Simulation summary

LAK on r2SCAN geometries gives the O atom (of those within 4 Å) whose 1s level changes most at an O vacancy holding one H (charge -1; with two electrons trapped on metals) in a-In-Ga-O (cation ratio In:Ga = 1:1) (remark: such values missed their lab check; a learned potential made the glass; some sites may ionize in a larger cell; some sites aren't minima in HSE06; some sites include a lasting rearrangement of the glass; most sites are probably less stable than at charge +1) an average magnitude of C_Q = e²qQ/h for ¹⁷O over the 6 sites with a bonding environment of 3 In and 1 Ga of 2.49 MHz and an average magnitude of C_Q = e²qQ/h for ¹⁷O over the 8 sites with a bonding environment of 1 In and 2 Ga of 4.60 MHz. harmonic transition-state theory on optB88-vdW//rev-vdW-DF2 gives loss of one I atom from adsorbed MoO2I2 to the surface, forming MoO2I* and I*, on Si-terminated Mo5Si3(110) (remark: the same calculation in rev-vdW-DF2 missed its lab check on barriers; close to its periodic image, so may depend on the cell's size; it probably has a faster way to split; no saddle, as the path falls straight to the products) a log10 of the rate constant of the forward reaction in s⁻¹ at 200 °C of 9.5, a log10 of the rate constant of the forward reaction in s⁻¹ at 300 °C of 9.9, a log10 of the rate constant of the forward reaction in s⁻¹ at 400 °C of 10.2, a log10(k_rev/s⁻¹) at 300 °C, per site at unit coverages of 3.8 and a log₁₀ of the surface reaction probability per collision from the gas phase at 300 °C of 0.0. r²SCAN predicts that an O atom (bonded to 2 In and 2 Zn; 3.15 Å from the defect) at interstitial H (charge -1; as H on metal; nearest metals Zn at 1.7 Å, In at 2.0 Å, Zn at 2.5 Å, In at 3.1 Å and In at 3.3 Å) in a-In-Zn-O (cation ratio In:Zn = 2:1) (remark: not checked against measurements; a learned potential made the glass; usually not the lowest form at this charge; includes a lasting rearrangement of the glass; without the cell's charged background, about 0.2 eV higher per unit of positive charge; with the core hole its sign may differ) has a ΔEB(O 1s, initial state) with respect to the pristine-film O average of -0.30 eV and an O 1s binding energy shift without final-state effects, relative to the same atom in the absence of the defect of -0.06 eV. r²SCAN gives OZn [P63mc] (wurtzite phase, under uniaxial compressive stress in the [2-1-10] direction) (remark: past the first instability in r2SCAN) a stiffness of the softest long-wavelength acoustic mode at 14% compressive strain of -0.7 GPa, a stiffness of the softest long-wavelength acoustic mode at 16% compressive strain of -9.3 GPa, a stiffness of the softest long-wavelength acoustic mode at 18% compressive strain of -18.4 GPa, a stiffness of the softest long-wavelength acoustic mode at 20% compressive strain of -29.8 GPa and a stiffness of the softest long-wavelength acoustic mode at 30% compressive strain of -118.7 GPa. HISS predicts that interstitial H near the interfaces of the ZrO2/SiO2 stack on Si(001) (0.7 Å into amorphous SiO2 from interface 2 = first SiO2/ZrO2 boundary, +1 state bonded to 1 O, -1 state bonded to 2 Zr) (remark: one site in one model; one charge is only metastable; the H stays a proton, with its electrons on the stack's own atoms; the same calculation in HSE06 missed its lab check) has a +1/0 trap level above the silicon valence band edge of 1.51 eV. HSE predicts that an O vacancy near the interface of SiO2 on Si3N4 (model 2) (d = 4.2 Å from interface 1 into a-SiO2, local coordination 2 × Si) (remark: one site in one model; one charge is only metastable; this method missed its lab check; includes rebonding) has a vertical charge transition level above the VBM of amorphous Si3N4 (charge +1 → 0) of 3.70 eV, an energy gained by relaxing the defect in charge state 0 from the geometry of charge state +1 of 5.96 eV and a ΔQ (+1/0) of 11.5 amu^½ Å. r2SCAN+rVV10 predicts that a neutral N atom on Si's site in H-covered 4H-SiC(11-20) (periodic surface cell, 1.07 nm²) (remark: this method missed its lab check; includes a rearrangement of the surface; the dopant has lost some of that site's bonds) has a surface segregation energy from the fifth atomic layer (negative if favorable) of -2.51 eV, a segregation energy E(atomic layer 2) − E(atomic layer 5) of -0.72 eV, a seg. energy (5th → 3rd atomic plane, negative if the 3rd is preferred) of -0.11 eV and a segregation energy from layer 5 to layer 4, negative if favorable of -0.06 eV. PBEsol ΔSCF on r2SCAN+rVV10 geometries predicts that a surface O atom (bonded to 3 La, and to Hf of the adsorbate; 0.4 Å above the adsorbate-free surface's top heavy atom) beside intact adsorbed HfCl4 on adsorbate-free hexagonal La2O3(0001) (coverage 0.83 × 10¹⁴ cm⁻²) (remark: its lab check passed, but had no case like this; the substrate's O line converged slowly; a little less sure, as it converged slowly) has a ΔEB(O 1s) relative to the substrate line of 1.79 eV. ωB97M-V/SMD//B3LYP-D4 gives Sc-O bond scission in Sc(OH)2(H2O)-OSi(OH)3 (Sc silicate cluster model) by H2O2 in water without O-O bond cleavage (3 additional explicit waters, etchant concentration 1 mol/L, via initial coordination of the entering group to the metal) (remark: this method missed its lab check; the change with temperature is unreliable; the metal has fewer neighbors than in many solids, so may react far more easily than its film; the metal may hold too few waters; ωB97M-V's barriers on metals are below measured ones; forms with a further bridge, which can be much lower, were left out) a Gibbs energy of activation at 80 °C taken as the largest increase from the reactants or any preceding minimum on or off the reaction path of 51.0 kJ mol⁻¹ and a log10 of the Eyring rate constant per bond (s⁻¹) at 80 °C and 1 M etchant of 5.3. r2SCAN+rVV10 gives the reaction PH3(g) + Cl* → PH2* + HCl(g) (exchange with a surface group; the molecule's H atom bonds to the surface group's Cl atom, and the rest of the molecule stays on the surface) at a surface Ga atom on otherwise adsorbate-free GaP(110) (adsorbate on an adjacent P: H, cell area: 1.25 nm²) (remark: the saddle may be that of another motion) a μz(TS) − μz(initial surface) per cell with z pointing out of the surface of 0.32 e Å. GGA-PBEsol predicts that an isolated Cl adatom on Cu(110) (remark: the same calculation in r2SCAN+rVV10 missed its lab check on barriers) has an activation energy for adatom hopping along the easiest direction of 0.206 eV. HSE predicts that F on N's site next to Mn on Ga's site in wurtzite GaN [P63mc] (charge +1, spin 5/2, about Cs symmetry, nucleus: Ga with 4 N at 1.92 to 1.96 Å, 3.08 Å from the atom with the most spin, mean of 2 alike) (remark: the sign means little, as η is near 1) has a nuclear quadrupole coupling constant (NQCC) of gallium-69 of -5.82 MHz and a quadrupole asymmetry parameter of 0.96. r²SCAN predicts that a Zn atom (bonded to 4 O; 3.64 Å from the defect) at an O vacancy (charge +2; the missing O was bonded to 3 In and 1 Zn; nearest metals In at 2.3 Å, In at 2.4 Å, In at 2.7 Å, Zn at 2.8 Å and Zn at 3.2 Å) in a-In-Zn-O (cation ratio In:Zn = 1:5) (remark: such values missed their lab check; a learned potential made the glass; the sign means little, as η is near 1) has a ⁶⁷Zn quadrupole coupling constant (C_Q) of -11.7 MHz and a η (EFG) of 1. rev-vdW-DF2 gives Al-terminated Al3Ti(110) with H at the transition state for inward diffusion (1.4 × 10¹⁴ H atoms/cm², between the preferred subsurface site in the top 2.15 Å and the preferred site 2.15–5 Å deep) a H z-coordinate relative to the top atoms of the clean slab (positive towards vacuum) of -2.40 Å, a distance from the hydrogen atom to its nearest titanium neighbor of 1.80 Å, a distance from the hydrogen atom to its nearest aluminum neighbor of 1.83 Å and a net Bader charge of H of -0.93 e. r²SCAN gives an O atom (bonded to 4 In; 3.81 Å from the defect) at an O vacancy (charge +2; the missing O was bonded to 1 In, 2 Ga and 1 Zn; nearest metals Zn at 2.2 Å, Ga at 2.3 Å, Ga at 2.4 Å, In at 2.5 Å and Zn at 3.4 Å) in amorphous multicomponent oxide with In, Ga and Zn cations in a mole ratio of 3:1:2 (remark: such values missed their lab check; a learned potential made the glass) a ¹⁷O quadrupole coupling constant (C_Q) of -2.19 MHz and a η (EFG) of 0.51. r2SCAN-D4/SMD//B3LYP-D4 with 12 explicit outer waters predicts that the 2-electron reduction of aqueous [GeCl3(OH)2]⁻ to [GeCl3]⁻ with uptake of 2 H⁺ and loss of 2 H2O (remark: the method's mean absolute error on like measurements is 0.30 V) has an E°_red (vs. SHE) of -0.08 V.